DFT results

formula; case; functional; remark; result
H-terminated Si(100)-(2×1) (one H per dimer atom); "etch step (*Si)2(*SiH)SiH + F2(g) → (*Si)2SiHF + *SiHF (F2 breaking the Si-Si dimer bond; doped with As; As in place of a subsurface Si, two bonds from the site), 1.18 nm² surface cell"; HSE06-D3(BJ)//r²SCAN+rVV10; "a state is metallic, and so sensitive to the k-mesh; for very heavy doping, and the dopant's effect is uncertain by about 0.1 eV; its electronic state is in doubt; its k-points omit Γ, so the gap may be too wide"; calculated electronic gap of the thin product slab (surface states included, no gas-phase products present) 0.04 eV
α-cristobalite SiO2(101) with a single-silanol density of 4.9 nm⁻²; "reaction Zr-O-H* + Zr(NMe2)4 → Zr-O-Zr(NMe2)3* + HNMe2 (next cycle's ligand exchange; following O-H* + ZrCl4 → O-ZrCl3* + HCl and then O-ZrCl3* + H2O → O-ZrCl2(OH)* + HCl and then O-ZrCl2(OH)* + H2O → O-ZrCl(OH)2* + HCl and then O-ZrCl(OH)2* + H2O → O-Zr(OH)3* + HCl; the grafted Zr is bonded to one O and one OH of the surface), 1.63 nm² supercell"; HSE06-D3(BJ)//r²SCAN+rVV10; -; "calculated pre-reaction bandgap of the thin slab with surface states included 7.48 eV; ε_HOMO of the starting slab relative to the vacuum level -8.62 eV; E_LUMO − E_vac of the slab before reaction -1.14 eV; calculated thin-slab E_g at the TS including surface states 4.56 eV; calculated final-state band gap E_g of the thin slab (with surface states, without any gas-phase product) 4.28 eV; ε_HOMO of the product slab relative to the vacuum level after removal of any volatile product -5.55 eV"
amorphous Si3N4 surface bearing 4.3 fluorine atoms and 4.3 NH groups per square nanometer; etch step (*N)3SiF + FNO(g) → (*N)2SiF2 + *N(NO) (FNO breaking the Si-N back bond), reacting Si: initial d(Si-F) = 1.58 Å, d(Si-N) = 1.73, 1.77, 1.80 Å, 1.77 Å bond broken, 1.16 nm² supercell; HSE06-D3(BJ)//r²SCAN+rVV10; "its edge-sharing tetrahedra may be unusually reactive; one patch of a glass that a learned potential made; one site of one small amorphous model; the surface is metastable, as it has a lower form"; calculated E_gap (thin slab, incl. surface states, products adsorbed) 4.31 eV
(10-10) surface of AlN, otherwise clean; reaction C2H5* + H* → C2H6(g) (recombinative desorption) at two top atoms that face each other across a trough (Al-C2H5 and N-H), 1.23 nm² supercell; HSE06-D3(BJ)//r²SCAN+rVV10; "its k-points omit Γ, so the gap may be too wide; the initial surface has a lower form"; "calculated pre-reaction bandgap of the thin slab with surface states included 3.42 eV; ε_HOMO of the starting slab relative to the vacuum level -5.89 eV; E_LUMO − E_vac of the slab before reaction -2.47 eV"
hydroxylated m-HfO2(-111) surface with 2.3 nm⁻² terminal and 2.3 nm⁻² bridging OH; reaction O-H* + Si2H6 → O-SiH3* + SiH4 (first ligand exchange), 1.31 nm² supercell; HSE06-D3(BJ)//r²SCAN+rVV10; -; "calculated pre-reaction bandgap of the thin slab with surface states included 5.93 eV; ε_HOMO of the starting slab relative to the vacuum level -7.75 eV; E_LUMO − E_vac of the slab before reaction -1.82 eV; calculated final-state band gap E_g of the thin slab (with surface states, without any gas-phase product) 5.92 eV; ε_HOMO of the product slab relative to the vacuum level after removal of any volatile product -7.86 eV; slab ε_LUMO referenced to the vacuum level (after the step, any evolved gas removed) -1.94 eV"
Si0.5Ge0.5(100), with OH on each dimer's Si and H on its Ge, on alternate sides of the row; etch step (*Ge)(*GeH)(*Si)Si(OH) + HCl(g) → (*GeH)(*Si)SiCl(OH) + *GeH (HCl breaking the Si-Ge back bond), at the Si that starts bonded to O at 1.66, Si at 2.36, Ge at 2.39 and Ge at 2.47 Å, whose 2.39 Å bond breaks, 1.22 nm² cell; HSE06-D3(BJ)//r²SCAN+rVV10; "its k-points omit Γ, so the gap may be too wide; one random arrangement of the alloy"; "calculated pre-reaction bandgap of the thin slab with surface states 1.89 eV; position of the slab's highest filled level prior to reaction, with the vacuum level set to zero -4.99 eV; vacuum-aligned LUMO level of the starting slab -3.10 eV; calculated electronic gap of the thin product slab (surface states included, no gas-phase products present) 2.04 eV; position of the slab's highest occupied electronic level after the step and loss of any gaseous product (vacuum level set to zero) -5.16 eV; position of the slab's lowest empty electronic level after the step and loss of any gaseous product (vacuum level set to zero) -3.11 eV"
Ge(111) surface with each topmost Ge atom bonded to one H atom; etch step (*Ge)GeBr3 + Br2(g) → *GeBr + GeBr4(g) (Br2 breaking the last Ge-Ge back bond), 1.25 nm² surface cell; HSE06-D3(BJ)//r²SCAN+rVV10; its k-points omit Γ, so the gap may be too wide; "calculated pre-reaction bandgap of the thin slab with surface states 1.82 eV; position of the slab's highest filled level prior to reaction, with the vacuum level set to zero -5.46 eV; vacuum-aligned LUMO level of the starting slab -3.64 eV; calculated electronic gap of the thin product slab (surface states included, no gas-phase products present) 1.82 eV; position of the slab's highest occupied electronic level after the step and loss of any gaseous product (vacuum level set to zero) -5.16 eV; position of the slab's lowest empty electronic level after the step and loss of any gaseous product (vacuum level set to zero) -3.34 eV"
bare amorphous Al2O3; "etch step *Al + *OH + HF(g) → *Al-F + H2O(g) (HF turning OH into H2O; once the site has reacted with 1 HF), at a site with one Al that starts bonded to O at 1.78, O at 1.79, O at 1.86, O at 1.89 and O at 1.89 Å, 1.11 nm² cell"; HSE06-D3(BJ)//r²SCAN+rVV10; one patch of a glass that a learned potential made; "calculated pre-reaction bandgap of the thin slab with surface states 5.47 eV; position of the slab's highest filled level prior to reaction, with the vacuum level set to zero -8.33 eV; vacuum-aligned LUMO level of the starting slab -2.86 eV"
bare wurtzite ZnO(10-10); reaction H2O → OH* + H* (dissociative adsorption), 1.34 nm² supercell; HSE06-D3(BJ)//r²SCAN+rVV10; -; "calculated pre-reaction bandgap of the thin slab with surface states included 2.51 eV; ε_HOMO of the starting slab relative to the vacuum level -6.72 eV; E_LUMO − E_vac of the slab before reaction -4.21 eV; calculated thin-slab E_g at the TS including surface states 2.53 eV; calculated energy gap of the thin slab including surface states with the products bound to the surface 2.52 eV"
OH-terminated amorphous InGaZnO4 (6.9 OH nm⁻²); reaction OH* + H2O2 → OOH* + H2O (surface group's replacement), 1.16 nm² supercell; HSE06-D3(BJ)//r²SCAN+rVV10; one patch of a glass that a learned potential made; "calculated pre-reaction bandgap of the thin slab with surface states included 3.00 eV; ε_HOMO of the starting slab relative to the vacuum level -6.71 eV; E_LUMO − E_vac of the slab before reaction -3.71 eV; calculated thin-slab E_g at the TS including surface states 2.54 eV; calculated final-state band gap E_g of the thin slab (with surface states, without any gas-phase product) 2.96 eV; ε_HOMO of the product slab relative to the vacuum level after removal of any volatile product -6.38 eV"
hydroxylated rutile SnO2(110), with 4.7 terminal OH and 4.7 bridging OH per nm²; "reaction O-SnI3* + H2O → O-SnI2(OH)* + HI (co-reactant's ligand exchange; following O-H* + SnI4 → O-SnI3* + HI; the grafted Sn is bonded to one O and one OH of the surface), 1.29 nm² supercell"; r²SCAN+rVV10; "sensitive to the slab's thickness; the saddle may be that of another motion"; calculated thin-slab E_g at the TS including surface states 1.09 eV
clean GaN(11-20); "reaction PH3(g) → PH2* + H* (dissociative adsorption; PH2 goes to the Ga atom and H to the N atom) at two bonded surface atoms (bare Ga and bare N), 1.14 nm² cell"; HSE06-D3(BJ)//r²SCAN+rVV10; its k-points omit Γ, so the gap may be too wide; "calculated pre-reaction bandgap of the thin slab with surface states included 3.96 eV; ε_HOMO of the starting slab relative to the vacuum level -6.66 eV; E_LUMO − E_vac of the slab before reaction -2.70 eV; calculated thin-slab E_g at the TS including surface states 3.77 eV; calculated energy gap of the thin slab including surface states with the products bound to the surface 3.27 eV"